{"formula": "bare NiSi(010) surface, indexed in Pnma with b as the shortest axis", "case": "tricarbonyl(trimethylenemethane)ruthenium adsorbed on a full inhibitor layer of aniline (bound by aniline → C6H6N* + H*; 2.7 per nm²), less one molecule per cell,, cell footprint 1.13 nm²", "xc": "transition-state theory on optB88-vdW//r²SCAN+rVV10", "remark": "not checked against measurements; the slab has a lower form; with estimated vibrations", "Arrhenius E_a for molecular desorption at 250 °C [eV]": 0.90, "log10 of the rate coefficient for molecular desorption in s⁻¹ at 150 °C": 6.8, "log10 of the rate coefficient for molecular desorption in s⁻¹ at 250 °C": 8.9, "log10 of the rate coefficient for molecular desorption in s⁻¹ at 350 °C": 10.2}
{"formula": "wz-AlN with a cation-site Sc concentration of 8.33%", "case": "(0001) layer biaxially strained by 0%, one Al44Sc4N48 quasirandom cell, no configurational averaging", "xc": "r²SCAN+rVV10", "remark": "not checked against measurements", "static relative permittivity ε_r normal to c at constant strain": 8.18, "κ_33 (static, fixed strain)": 9.98}
{"formula": "an O vacancy with added N near the interface of SiO2 on Si3N4", "case": "0.2 Å into the amorphous Si3N4 from interface 1", "xc": "hybrid DFT (HSE06)", "remark": "one site in one model; the carrier is trapped on other atoms nearby; not checked against measurements", "energy gain on capture of a free N atom (positive if bound) without change of the charge state -1 [eV]": 7.20, "binding energy with respect to atomic N (positive = exothermic binding) at E_F = E_C of amorphous Si3N4 [eV]": 7.20}
{"formula": "initially bare Ag(111), after adsorbing 4.6 Cl per nm²", "case": "0.86 nm² cell", "xc": "RPBE//r²SCAN+rVV10", "remark": "r2SCAN+rVV10 missed its lab check on level shifts", "WF [eV]": 5.58, "change in surface work function compared with the surface before modification [eV]": 1.32}
{"formula": "low-density a-InGaZnO4 model with ρ = 4.75 g·cm⁻³", "case": "Ga atom (bonded to 4 O; 2.51 Å from the defect) at interstitial H (charge +1; as a hydroxyl; nearest metals Ga at 2.5 Å, Ga at 2.5 Å, Zn at 2.6 Å, In at 2.9 Å and In at 3.2 Å)", "xc": "DFT (r2SCAN)", "remark": "not checked against measurements; a learned potential made the glass; the structure isn't a minimum in HSE06; without the cell's charged background, about 0.2 eV higher per unit of positive charge; with the core hole its sign may differ", "ΔE_B(Ga 1s, initial state) with respect to the pristine-film Ga average [eV]": 0.12, "initial-state contribution to the Ga 1s binding energy shift, referenced to the same atom with no defect present [eV]": 0.28}
{"formula": "Ru", "sg": "P63/mmc", "case": "bound vacancy–chlorine pair", "xc": "r²SCAN+rVV10 on rescaled r²SCAN geometries", "remark": "not checked against measurements; the small cell strains the interstitial, raising its energy", "base-10 logarithm of the number of vacancies per host atom needed to bind half of the chlorine atoms at 100 °C": -84.6, "base-10 logarithm of the number of vacancies per host atom needed to bind half of the chlorine atoms at 400 °C": -47.3, "base-10 logarithm of the number of vacancies per host atom needed to bind half of the chlorine atoms at 800 °C": -30.0}
{"formula": "monoclinic HfO2", "sg": "P21/c", "case": "hydrogen in an interstitial position, q = -1, defect density 1×10²⁰ cm⁻³, without phonon-carrier scattering, orientational average", "xc": "PBEsol (partly with r²SCAN force constants) + T-matrix and Boltzmann transport", "remark": "the same calculation in r2SCAN missed its lab check on dopants that give free carriers; the defect's scattering is probably a little low; the host's anharmonic force constants fit less well than usual", "lattice thermal conductivity κ_L at 300 K for a boundary mean free path of 20 nm [W m⁻¹ K⁻¹]": 4.86, "lattice thermal conductivity κ_L at 300 K for a boundary mean free path of 100 nm [W m⁻¹ K⁻¹]": 7.40, "lattice thermal conductivity κ_L at 300 K for a boundary mean free path of 1000 nm [W m⁻¹ K⁻¹]": 10.2}
{"formula": "hydroxylated MgO(111) with 13.1 bridging OH per nm²", "case": "reaction O-H* + SiMe3(NMe2) → O-SiMe3* + HNMe2 (first ligand exchange), cell cross-section 0.91 nm² parallel to the surface", "xc": "r²SCAN+rVV10", "remark": "other bonds change too", "d(Si-O) of the new bond, product [Å]": 1.62}
{"formula": "SiC (polytype 3C, space group F-43m, dopant Sn, C-site dopant occupancy 6.25%, concentration 3.0×10²¹ cm⁻³)", "case": "periodic neutral impurities, r2SCAN lattice of the undoped host, spin-orbit coupling neglected", "xc": "LAK on r²SCAN geometries", "remark": "not checked against measurements", "free carriers per dopant in the host bands": 0.00}
{"formula": "cyclo[CH(SiH3)CHCHCHCH] on Si-terminated PtSi(011) (axes b < a < c)", "xc": "rev-vdW-DF2", "remark": "this method missed its lab check on binding energies", "harmonic ΔG_ads at 200 °C, 10 Pa [eV]": -0.59, "harmonic ΔG_ads at 300 °C, 10 Pa [eV]": -0.30, "harmonic ΔG_ads at 400 °C, 10 Pa [eV]": -0.01}
{"formula": "α-cristobalite SiO2(101) surface with 4.9 single silanol groups per nm²", "case": "surface O atom (bonded to H and Si, and to In of the adsorbate; level with the adsorbate-free surface's top heavy atom) beside the adsorbed product of the step O-InMe2* + H2O → O-InMe(OH)* + CH4 (earlier: InMe3 binds at O-H and loses Me as CH4), adsorption density 0.61 nm⁻²", "xc": "r²SCAN+rVV10", "remark": "the product may have lower forms", "d_O-H [Å]": 0.97, "d_O-Si [Å]": 1.67, "interatomic distance of the O-In bond (substrate to adsorbate) [Å]": 2.34}
{"formula": "the reaction Al(N(CH3)2)* → Al* + N(CH3)2* on W(110)", "xc": "optB88-vdW//rev-vdW-DF2", "remark": "this method puts whole depositions too far uphill", "reaction energy with each species adsorbed separately [eV]": -0.09}
{"formula": "wurtzite CoO(0001) with 5.7 bridging OH per nm² (a model of native cobalt oxide)", "case": "reaction HfCl4 → HfCl3* + Cl* at a full inhibitor layer of butanethiol (bound by BuSH + OH* → C4H9S* + H2O; 5.7 per nm²), less one molecule per cell,, cell footprint 1.40 nm²", "xc": "r²SCAN+rVV10", "remark": "not checked against measurements; in the adsorbed product the ligand only bridges to the surface; other bonds change too", "final-state energy with products adsorbed, relative to reactants at infinite separation [eV]": -1.17}
{"formula": "ordered InAs0.25P0.75", "sg": "P-43m", "case": "tungsten in an interstitial position, ordered phase of the alloy", "xc": "r²SCAN+rVV10", "remark": "this charge state isn't settled", "Bader charge on W for defect charge state q = +4 [e]": 0.95, "Bader charge on W for defect charge state q = +2 [e]": 0.69, "Bader charge on W for defect charge state q = +1 [e]": 0.51}
{"formula": "the gas-phase reaction Ru(MeCp)2 → Ru(MeCp) + MeCp", "xc": "r²SCAN+rVV10//PBE0-D3(BJ)", "remark": "not checked against measurements", "reaction enthalpy at 298 K [kJ/mol]": 570.6}
{"formula": "NiAl", "sg": "Pm-3m", "case": "dissolved Si, rich limits set by the pure elements or spontaneous vacancies, ignoring other compounds", "xc": "DFT (r2SCAN)", "remark": "this method missed its lab check; this route is in doubt", "activation energy for Ni-vacancy-mediated diffusion at equilibrium under Ni-rich conditions, referenced to the most stable site [eV]": 6.12, "Ni-rich equilibrium activation enthalpy of diffusion via V_Al, with its most stable site as the zero of energy [eV]": 2.88, "Al-rich equilibrium activation enthalpy of diffusion via V_Ni, with its most stable site as the zero of energy [eV]": 2.95, "activation energy for Al-vacancy-mediated diffusion at equilibrium under Al-rich conditions, referenced to the most stable site [eV]": 3.93}
{"formula": "rutile-phase TiO2 containing 2 Al in place of Ti and 1 vacant O site per 16 formula units", "case": "lowest arrangement found, (101) film strained 50% of the way to the lattice of SnO2, space group P1", "xc": "r²SCAN+rVV10", "remark": "not checked against measurements; the rutile cell can't hold a distortion that may lower it; for one orientation of the dopants", "E(strained) − E(stress-free) [meV per formula unit]": 34.7, "mean in-plane stress σ_∥ (tension positive) [GPa]": 7.1, "in-plane misfit strain from the basal lattice constant (tensile positive) [%]": 1.96, "in-plane film strain due to the mismatch in c (positive if tensile) [%]": 4.43}
{"formula": "gas-phase dissociation GaH2(OMe)⁺ → GaH2⁺ + OCH3", "xc": "ωB97M-V//ωB97X-D3(BJ)", "remark": "not checked against measurements", "dissociation energy D_0 [eV]": 1.55}
{"formula": "aqueous [Ru(C2H8N2)(H2O)4]²⁺", "case": "octahedral, singlet, ligand bound by 2 amine N; ligand, in any protonation state: ethylenediamine", "xc": "B3LYP-D4/C-PCM with no outer waters", "d(Ru–N_amine) [Å]": 2.099, "shortest bond distance between ruthenium and an aqua ligand [Å]": 2.147, "length of the longest ruthenium–water bond [Å]": 2.195}
{"formula": "diamond cubic Si", "sg": "Fd-3m", "case": "oxygen in an interstitial position neighboring a substitutional arsenic impurity, charge +1, Cs symmetry, local vibrational mode: the 2nd highest of 2, mostly of atoms other than the defect's O", "xc": "DFT (r2SCAN)", "harmonic ¹⁶O → ¹⁸O isotope shift for the defect O atom [cm-1]": -1.5}
{"formula": "gaseous TiCp(OMe)2", "case": "name: (cyclopentadienyl)dimethoxotitanium", "xc": "ωB97M-V//ωB97X-D3(BJ)", "Ti 3d character of the vertically ionized orbital [%]": 83, "Ti 4s character of the vertically ionized orbital [%]": 9, "portion of the vertically ionised orbital falling outside the shells occupied in the free atoms [%]": 4, "r_rms (ionized orbital, vertical ionization) [Å]": 1.2}
{"formula": "dissociation of adsorbed CH3C(C)CH3 into CH3C(C)CH2* and H* on Al-terminated Al3Ti(110)", "xc": "harmonic transition-state theory on RPBE//rev-vdW-DF2", "base-10 logarithm of the forward reaction rate constant in s⁻¹ at 200 °C": 1.9, "base-10 logarithm of the forward reaction rate constant in s⁻¹ at 300 °C": 3.9, "base-10 logarithm of the forward reaction rate constant in s⁻¹ at 400 °C": 5.3, "log10 of the reverse rate constant in s⁻¹ at 300 °C, per site at unit coverages": 8.0}
{"formula": "alpha-Al2O3", "case": "phosphorus replacing aluminum, charge +2, atom: Al with 6 O at 1.81 to 2.24 Å, 3.6 Å from the defect", "xc": "r²SCAN ΔSCF", "remark": "such values missed their lab check, which had only other elements", "ΔE_B(Al 2p) relative to the perfect crystal [eV]": 0.83, "initial-state contribution to the Al 2p core-level shift relative to the perfect crystal [eV]": 0.81, "final-state contribution to the Al 2p core-level shift relative to the perfect crystal [eV]": 0.02}
{"formula": "first transition state in the aqueous cleavage of the Si-O bond of SiF2-O in the ring SiF2O(SiH2O)4 (a cluster model of SiO2) by water (helped by H3PO4)", "case": "3 further explicit waters, etchant at 1 mol/L, associative path; at this point: Si-O forms and H transfer", "xc": "B3LYP-D4/C-PCM", "d(Si–O) for the bond to the leaving group [Å]": 1.648, "imaginary-mode frequency ν_i (magnitude) [cm-1]": 484, "internuclear distance of the nascent Si–O bond [Å]": 1.873, "forming bond–leaving group bond angle [deg]": 85}
{"formula": "W(CH3) adsorbate on the silicon-terminated (112) face of tetragonal-phase WSi2", "xc": "r²SCAN+rVV10//rev-vdW-DF2", "remark": "the same calculation in rev-vdW-DF2 missed its lab check", "formation energy relative to W(s), CH4(g) and H2(g) [eV]": 0.96}
{"formula": "N at the Cu(111)/N-terminated TiN(111) coincidence interface", "case": "most stable interstitial site, one solute atom per 0.66 nm², matched at 4:3 surface cells, rotated by 30°, TiN strained by -2.4% and -2.4%", "xc": "DFT (r2SCAN)", "remark": "not checked against measurements; an idealized interface, with no sites tried inside the TiN", "segregation energy with respect to the interstitial solute in bulk Cu (negative if bound) [eV]": -0.04}
{"formula": "CH3N(CH2)CHCN(CH2)CH3* dissociation to CH3N(CH2)CCHN(CH2)CH2* + H* on Ni-terminated δ-Ni2Si(100) (cell axes ordered b < a < c)", "xc": "RPBE//rev-vdW-DF2", "remark": "the barrier may be too low, as DFT didn't follow the whole path", "activation barrier relative to the adsorbed reactant [eV]": 1.08}
{"formula": "amorphous-like RuO2 layer on Ru(0001) with 3.8 surface OH per nm² (modelling Ru's native oxide)", "case": "reaction O-H* + MoOCl4 → O-MoOCl3* + HCl, cell footprint 1.57 nm²", "xc": "optB88-vdW//r²SCAN+rVV10", "remark": "r2SCAN+rVV10 missed its lab check on barriers; includes a rearrangement of the surface; its electronic state is in doubt; one patch of a glass that a learned potential made; other bonds change too", "barrier height measured from the adsorbed state [eV]": 0.80}
{"formula": "the gas-phase dissociative ionization e⁻ + CH2=NH → H2CN + H⁺ + 2 e⁻", "case": "parent molecule: methanimine", "xc": "ωB97M-V//ωB97X-D3(BJ)", "thermochemical threshold E_th(0 K) [eV]": 17.15}
{"formula": "MeCp adsorbed on Sc/Si-terminated ScSi(010) (axes c < a < b)", "xc": "RPBE//rev-vdW-DF2", "remark": "the same calculation in rev-vdW-DF2 missed its lab check", "formation energy referenced to gas-phase CH4 and H2 [eV]": 6.03}
{"formula": "monolayer MoS2 with 8.6 S per nm² replaced by Cl", "case": "simulation cell with a 1.40 nm² cross-section parallel to the surface", "xc": "rev-vdW-DF2//r²SCAN+rVV10", "remark": "a rebuilt layer, which a real surface needn't reach", "ΔV_vac relative to the unmodified surface, referenced to the bulk-like potential in the slab interior [eV]": -0.84}
{"formula": "an isolated pair of neutral He and Al atoms", "case": "lowest electronic state found, relative to the separate atoms", "xc": "scalar-relativistic r²SCAN", "remark": "not checked against measurements", "interaction potential at an internuclear distance of 0.05 Å [eV]": 5440.6, "interaction potential at an internuclear distance of 0.07 Å [eV]": 3502.2, "interaction potential at an internuclear distance of 0.1 Å [eV]": 2113.8, "interaction potential at an internuclear distance of 0.125 Å [eV]": 1496.7, "interaction potential at an internuclear distance of 0.15 Å [eV]": 1105.3, "interaction potential at an internuclear distance of 0.2 Å [eV]": 658.6}